DFT results

Q: What does transition-state theory on rev-vdW-DF2//r2SCAN+rVV10 give for the ligand transfer F* + SiCl4 → Cl* + SiFCl3, which hands Cl to the added Hf atom (originally bonded to 6 F) on HfF4(100) with one added HfF4 unit (1.52 nm² cell) (remark: r2SCAN+rVV10 missed its lab check on barriers)?
A: The common logarithm of the reaction frequency per free site in s⁻¹ at 150 °C, gas supplied at 1 Torr is -3.8, the common logarithm of the reaction frequency per free site in s⁻¹ at 250 °C, gas supplied at 1 Torr is -3.1, the common logarithm of the reaction frequency per free site in s⁻¹ at 350 °C, gas supplied at 1 Torr is -2.5, the log10 k_ads→TS (s⁻¹) at 150 °C, adsorbed state as reactant is 3.9, the log10 k_ads→TS (s⁻¹) at 250 °C, adsorbed state as reactant is 5.3 and the log10 k_ads→TS (s⁻¹) at 350 °C, adsorbed state as reactant is 6.3.

Q: What does transition-state theory on rev-vdW-DF2//r2SCAN+rVV10 give for the etch step F2(g) → F (on a further Si) + F (on its neighbour Si and a further Ge), with the surface's Si-Ge parted (the first reaction of F2 near the Si-Ge dimer bond of (*Ge)(*GeF)(*Si)SiF) on Si0.5Ge0.5(100)-(2×1) slab with every dimer atom bonded to a single F (reactant-state bonds at one Si centre: r(Si–F) = 1.59 Å, r(Si–Si) = 2.36 Å, r(Si–Ge) = 2.39/2.47 Å, cell area = 1.22 nm²) (remark: r2SCAN+rVV10 missed its lab check on barriers; another bond may react more easily; one random arrangement of the alloy)?
A: The common logarithm of the reaction frequency per free site in s⁻¹ at 25 °C, gas supplied at 1 Torr is 4.3, the common logarithm of the reaction frequency per free site in s⁻¹ at 250 °C, gas supplied at 1 Torr is 3.7 and the common logarithm of the reaction frequency per free site in s⁻¹ at 600 °C, gas supplied at 1 Torr is 3.5.

Q: What does transition-state theory on HSE06-D3(BJ)//r2SCAN+rVV10 give for the reaction Si3H8(g) + H* → SiH3* + Si2H6(g) (exchange with a surface group; the molecule's Si atom gives one of its own H atoms to the leaving group, and takes the surface's) at a surface Si atom on H-covered Si(001)-2×1, strained by −3.0% in its plane (2.22 nm² simulation cell) (remark: not checked against measurements; a higher saddle may lie on the way; a lower path may exist)?
A: The log10 of the number of barrier crossings per second per free site from the gas at 1 Torr, 400 °C is -9.1, the log10 of the number of barrier crossings per second per free site from the gas at 1 Torr, 600 °C is -6.6, the log10 of the number of barrier crossings per second per free site from the gas at 1 Torr, 800 °C is -5.0, the log10 of the number of barrier crossings per second per free site from the gas at 1 Torr, 1000 °C is -3.9, the log10 k_ads→TS (k in s⁻¹) at 400 °C is -1.5 and the log10 k_ads→TS (k in s⁻¹) at 600 °C is 1.8.

Task: estimate the transition-state theory on ωB97M-V//r2SCAN+rVV10 result for the reaction O-WF5* + H2O → O-WF4(OH)* + HF (co-reactant's ligand exchange; following O-H* + WF6 → O-WF5* + HF; the grafted W is bonded to one O of the surface) on low-cristobalite SiO2(101) with 4.9 single silanol groups per square nanometre (1.63 nm² simulation cell) (remark: r2SCAN+rVV10 missed its lab check on barriers).
Answer: log10 of the number of barrier crossings per second per free site from the gas at 1 Torr, 100 °C -2.3, log10 of the number of barrier crossings per second per free site from the gas at 1 Torr, 200 °C -1.8, log10 of the number of barrier crossings per second per free site from the gas at 1 Torr, 300 °C -1.5, log10 of the number of barrier crossings per second per free site from the gas at 1 Torr, 400 °C -1.3, log10 k_ads→TS (k in s⁻¹) at 100 °C 0.4 and log10 k_ads→TS (k in s⁻¹) at 200 °C 2.6

Q: What does transition-state theory on HSE06-D3(BJ)//r2SCAN+rVV10 give for the reaction SiH4(g) → SiH3* + H* (dissociative adsorption; SiH3 goes to the Al atom and H to the N atom) at two top atoms that surface each other across a trough (bare Al and bare N) on clean AlN (10-10) (1.23 nm² simulation cell) (remark: r2SCAN+rVV10 missed its lab check on barriers)?
A: The log10 of the number of barrier crossings per second per free site from the gas at 1 Torr, 1100 °C is 3.8, the log10 of the number of barrier crossings per second per free site from the gas at 1 Torr, 1350 °C is 3.8, the log10 of the number of barrier crossings per second per free site from the gas at 1 Torr, 1600 °C is 3.9, the log10 k_ads→TS (k in s⁻¹) at 1100 °C is 10.6, the log10 k_ads→TS (k in s⁻¹) at 1350 °C is 10.9 and the log10 k_ads→TS (k in s⁻¹) at 1600 °C is 11.1.

Task: estimate the transition-state theory on ωB97M-V//r2SCAN+rVV10 result for the etch step *Hf + *OH + HCl(g) → *Hf-Cl + H2O(g) (HCl turning OH into H2O; once the site has reacted with 1 HCl) on bare m-HfO2(-111) surface (in-plane supercell area: 1.31 nm2) (remark: not checked against measurements; a barrierless path may exist; the products lie above the transition state).
Answer: common logarithm of the reaction frequency per free site in s⁻¹ at 600 °C, gas supplied at 1 Torr 4.1, log10 k_ads→TS (s⁻¹) at 25 °C, adsorbed state as reactant 10.1, log10 k_ads→TS (s⁻¹) at 250 °C, adsorbed state as reactant 11.1 and log10 k_ads→TS (s⁻¹) at 600 °C, adsorbed state as reactant 11.6

Q: What does transition-state theory on r2SCAN+rVV10 give for the reaction C2H2(g) → C2H2* (addition to dangling bonds; one C atom bonds to the bare site) at a bare C atom at a step's edge on otherwise H-covered 4H-SiC(0001) with bilayer steps (a neighbouring C bears H, 2.62 nm² cell) (remark: this method missed its lab check on barriers)?
A: The log10 of the number of barrier crossings per second per free site from the gas at 1 Torr, 1100 °C is 2.9, the log10 of the number of barrier crossings per second per free site from the gas at 1 Torr, 1350 °C is 3.0 and the log10 of the number of barrier crossings per second per free site from the gas at 1 Torr, 1600 °C is 3.2.

Q: What does transition-state theory on rev-vdW-DF2//r2SCAN+rVV10 give for the etch step *NH + HBr(g) → Br (on 1 Ga) + *NH-H (HBr splitting its H-Br bond; once the site has reacted with 1 HBr) on bare (10-10) surface of GaN (lateral cell size: 0.99 nm²) (remark: not checked against measurements)?
A: The decadic logarithm of the barrier-crossing frequency per vacant site in s⁻¹ from the gas at 1 Torr and 25 °C is 3.0, the decadic logarithm of the barrier-crossing frequency per vacant site in s⁻¹ from the gas at 1 Torr and 250 °C is 2.9, the decadic logarithm of the barrier-crossing frequency per vacant site in s⁻¹ from the gas at 1 Torr and 600 °C is 3.0, the log10 of the elementary-step rate constant in s⁻¹ from the adsorbed state at T = 25 °C is 5.1, the log10 of the elementary-step rate constant in s⁻¹ from the adsorbed state at T = 250 °C is 8.1 and the log10 of the elementary-step rate constant in s⁻¹ from the adsorbed state at T = 600 °C is 9.7.

Task: estimate the transition-state theory on RPBE//r2SCAN+rVV10 result for the reaction N-H* + SiHCl3 → N-SiHCl2* + HCl (first ligand exchange) on β-Si3N4(0001) surface with 6.0 NH2/nm² and 6.0 NH/nm² (1.50 nm² simulation cell) (remark: r2SCAN+rVV10 missed its lab check on barriers; a lower path may exist).
Answer: log10 of the number of barrier crossings per second per free site from the gas at 1 Torr, 100 °C -9.4, log10 of the number of barrier crossings per second per free site from the gas at 1 Torr, 200 °C -7.3, log10 of the number of barrier crossings per second per free site from the gas at 1 Torr, 300 °C -5.9 and log10 of the number of barrier crossings per second per free site from the gas at 1 Torr, 400 °C -4.9

Task: estimate the transition-state theory on rev-vdW-DF2//r2SCAN+rVV10 result for the etch step CF4(g) → CF3 (on 1 Cu) + F (on 2 Cu) (CF4 breaking its C-F bond) on bare Cu(100) (1.01 nm² cell) (remark: not checked against measurements).
Answer: common logarithm of the reaction frequency per free site in s⁻¹ at 25 °C, gas supplied at 1 Torr -21.6, common logarithm of the reaction frequency per free site in s⁻¹ at 250 °C, gas supplied at 1 Torr -10.5, common logarithm of the reaction frequency per free site in s⁻¹ at 600 °C, gas supplied at 1 Torr -4.4 and log10 k_ads→TS (s⁻¹) at 25 °C, adsorbed state as reactant -13.1

Q: What does transition-state theory on rev-vdW-DF2//r2SCAN+rVV10 give for the reaction SiH2Cl2(g) + H* → SiH2Cl* + HCl(g) (exchange with a surface group; the two bonds swap partners) at a surface Ge atom on H-passivated Ge(110) (1.36 nm² simulation cell) (remark: not checked against measurements)?
A: The log10 of the number of barrier crossings per second per free site from the gas at 1 Torr, 300 °C is -13.5, the log10 of the number of barrier crossings per second per free site from the gas at 1 Torr, 400 °C is -11.2, the log10 of the number of barrier crossings per second per free site from the gas at 1 Torr, 500 °C is -9.4, the log10 k_ads→TS (k in s⁻¹) at 300 °C is -4.6, the log10 k_ads→TS (k in s⁻¹) at 400 °C is -2.1 and the log10 k_ads→TS (k in s⁻¹) at 500 °C is -0.2.

Task: estimate the transition-state theory on HSE06-D3(BJ)//r2SCAN+rVV10 result for the reaction Ga(CH3)3(g) → Ga(CH3)2* + CH3* (dissociative adsorption) at the two atoms of one dimer (bare As and bare As) on clean β2(2×4) reconstruction of GaAs(001) (upper dimer, 2.55 nm² supercell) (remark: r2SCAN+rVV10 missed its lab check on barriers; a barrierless path may exist).
Answer: log10 of the number of barrier crossings per second per free site from the gas at 1 Torr, 400 °C -4.3, log10 of the number of barrier crossings per second per free site from the gas at 1 Torr, 550 °C -3.3, log10 of the number of barrier crossings per second per free site from the gas at 1 Torr, 700 °C -2.6, log10 k_ads→TS (k in s⁻¹) at 400 °C 2.4, log10 k_ads→TS (k in s⁻¹) at 550 °C 4.3 and log10 k_ads→TS (k in s⁻¹) at 700 °C 5.6

Q: What does transition-state theory on rev-vdW-DF2//r2SCAN+rVV10 give for the reaction SiH2Cl2(g) → SiHCl2* + H* (dissociative adsorption; SiHCl2 goes to the Ge atom and H to the Si atom) at the two atoms of one dimer (bare Si and bare Ge) on clean, fully strained Si0.75Ge0.25(001)-2×1, lattice-matched in plane to Si (strain −1.0%) (2.36 nm² simulation cell) (remark: r2SCAN+rVV10 missed its lab check on barriers; one random arrangement of the alloy)?
A: The log10 of the number of barrier crossings per second per free site from the gas at 1 Torr, 400 °C is 0.6, the log10 of the number of barrier crossings per second per free site from the gas at 1 Torr, 600 °C is 0.8, the log10 of the number of barrier crossings per second per free site from the gas at 1 Torr, 800 °C is 1.1, the log10 of the number of barrier crossings per second per free site from the gas at 1 Torr, 1000 °C is 1.2, the log10 k_ads→TS (k in s⁻¹) at 400 °C is 8.4 and the log10 k_ads→TS (k in s⁻¹) at 600 °C is 9.2.

Task: estimate the transition-state theory on HSE06-D3(BJ)//r2SCAN+rVV10 result for the ligand transfer F* + SiCl2(CH3)2 → Cl* + SiFCl(CH3)2, which hands Cl to a top Al atom (originally bonded to 2 O and 2 F) on amorphous Al2O3 with 7.2 F per nm² (1.11 nm² cell) (remark: r2SCAN+rVV10 missed its lab check on barriers; one patch of a glass that a learned potential made; the barrier may be largely the molecule's release from another site; the surface is metastable, as it has a lower form).
Answer: common logarithm of the reaction frequency per free site in s⁻¹ at 150 °C, gas supplied at 1 Torr -0.9, common logarithm of the reaction frequency per free site in s⁻¹ at 250 °C, gas supplied at 1 Torr -0.8, common logarithm of the reaction frequency per free site in s⁻¹ at 350 °C, gas supplied at 1 Torr -0.6, log10 k_ads→TS (s⁻¹) at 150 °C, adsorbed state as reactant 1.6, log10 k_ads→TS (s⁻¹) at 250 °C, adsorbed state as reactant 3.5 and log10 k_ads→TS (s⁻¹) at 350 °C, adsorbed state as reactant 4.9

Q: What does transition-state theory on rev-vdW-DF2//r2SCAN+rVV10 give for the etch step HF(g) → F (on 1 Ga) + H (on 1 O) (HF splitting its H-F bond, starting over Ga and O) on fluorinated β-Ga2O3(010), with 2.9 terminal F and 8.7 bridging F per nm² (lateral cell size: 1.37 nm²) (remark: not checked against measurements; a higher saddle may lie on the way; the surface is metastable, as it has a lower form)?
A: The decadic logarithm of the barrier-crossing frequency per vacant site in s⁻¹ from the gas at 1 Torr and 600 °C is 3.3, the log10 of the elementary-step rate constant in s⁻¹ from the adsorbed state at T = 25 °C is -3.0, the log10 of the elementary-step rate constant in s⁻¹ from the adsorbed state at T = 250 °C is 3.9 and the log10 of the elementary-step rate constant in s⁻¹ from the adsorbed state at T = 600 °C is 7.6.